DFT results

With a hydrogen-like model (on r2SCAN's band mass), we obtain for the Cl_S defect in β-In₂S₃ (remark: a hydrogen-like estimate) a donor level below the CBM (HSE06) of 0.02 eV and a deepest defect level from the nearest band edge (HSE06) of 0.02 eV. With DFT (r2SCAN), we obtain for N₆₄Ta₆₃W (space group #69) (remark: the magnetic order is undecided) a magnetic moment of 0.0 μB/atom.